a Ti(0001) coating on MgF2(110) (rutile structure) was studied in r2SCAN+rVV10, where its equilibrium interfacial distance d0 equals 1.85 Å.

a V(110) coating on ZrO2(101) (tetragonal zirconia structure) was studied in r2SCAN+rVV10, where its equilibrium interfacial distance d0 equals 1.30 Å.

Within r2SCAN+rVV10, an Ir(111) coating on CaWO4(001) (scheelite structure) is found to have an equilibrium interfacial distance d0 of 2.28 Å.

a TiAl(101) coating on TiO2-terminated BaTiO3(001) (cubic perovskite structure) was studied in r2SCAN+rVV10, where its equilibrium interfacial distance d0 equals 1.22 Å.

Within r2SCAN+rVV10, a W(110) coating on ZnGa2O4(001) (spinel structure) is found to have an equilibrium interfacial distance d0 of 1.89 Å.

a Mo(110) coating on SiO2(001) (α-cristobalite structure) was studied in r2SCAN+rVV10, where its equilibrium interfacial distance d0 equals 1.57 Å.

Within r2SCAN+rVV10, a W(110) coating on LiF(001) (rock salt structure) is found to have an equilibrium interfacial distance d0 of 2.49 Å.

a Nb(110) coating on Ca-terminated CaZrO3(010) (orthorhombic perovskite structure) was studied in r2SCAN+rVV10, where its equilibrium interfacial distance d0 equals 2.39 Å.

Within r2SCAN+rVV10, a V(110) coating on Al2O3(01−12) (corundum structure) is found to have an equilibrium interfacial distance d0 of 1.85 Å.

Within r2SCAN+rVV10, a Co(0001) coating on ScPO4(100) (zircon structure) is found to have an equilibrium interfacial distance d0 of 2.02 Å.

Mo(110) on ZrSiO4(100) (zircon structure) was studied in r2SCAN+rVV10, where its equilibrium interfacial distance d0 equals 1.95 Å.

an Ir(001) coating on ZrO2(001) (tetragonal zirconia structure) was studied in r2SCAN+rVV10, where its equilibrium interfacial distance d0 equals 1.64 Å.

Within r2SCAN+rVV10, TiN(001) on YPO4(100) (zircon structure) is found to have an equilibrium interfacial distance d0 of 2.21 Å.

a Rh(001) coating on SrO-terminated SrTiO3(001) (cubic perovskite structure) was studied in r2SCAN+rVV10, where its equilibrium interfacial distance d0 equals 2.34 Å.

a Ti(0001) coating on AlF3(01−12) (rhombohedral trifluoride structure) was studied in r2SCAN+rVV10, where its equilibrium interfacial distance d0 equals 1.33 Å.

Within r2SCAN+rVV10, a V(110) coating on TiO2(101) (anatase structure) is found to have an equilibrium interfacial distance d0 of 1.35 Å.

Within r2SCAN+rVV10, a Ti(0001) coating on Sr-terminated SrHfO3(101) (orthorhombic perovskite structure) is found to have an equilibrium interfacial distance d0 of 2.40 Å.

Ta(110) on MgAl2O4(001) (spinel structure) was studied in r2SCAN+rVV10, where its equilibrium interfacial distance d0 equals 2.41 Å.

an Ir(111) coating on SiO2(0001) (quartz structure) was studied in r2SCAN+rVV10, where its equilibrium interfacial distance d0 equals 3.31 Å.

Within r2SCAN+rVV10, Zn(0001) on TiO2-ended BaTiO3(001) (cubic perovskite structure) is found to have an equilibrium interfacial distance d0 of 2.41 Å.

Within r2SCAN+rVV10, a Cr(110) coating on Ta2O5(111) (B-type pentoxide structure) is found to have an equilibrium interfacial distance d0 of 1.43 Å.

a Ta(110) coating on HfO2(001) (tetragonal zirconia structure) was studied in r2SCAN+rVV10, where its equilibrium interfacial distance d0 equals 1.46 Å.

a Ta(110) coating on ZrO2(101) (tetragonal zirconia structure) was studied in r2SCAN+rVV10, where its equilibrium interfacial distance d0 equals 1.30 Å.

Within r2SCAN+rVV10, a Ru(0001) coating on Y2Si2O7(110) (thortveitite structure) is found to have an equilibrium interfacial distance d0 of 2.19 Å.